Calculated properties

Calculations on a Ga atom (bonded to 3 C, and to 2 Ni of the surface) of intact adsorbed GaEt3 on bare NiSi (010) substrate (Pnma axes, b < a, c) (adsorbed at an areal density of 0.89/nm²) with r2SCAN ΔSCF on r2SCAN+rVV10 geometries (remark: its lab check passed, but had no case like this; the thin slab distorts; the surface is metastable, as it has a lower form; partly dissociated, with a bond stretched by over 18%; its calibration, in a metal, may not carry over; at best metastable, as a reacted form is lower) yield a core-level Ga 2p3/2 binding energy (from the Fermi level, calibrated to one measured line) of 1116.18 eV.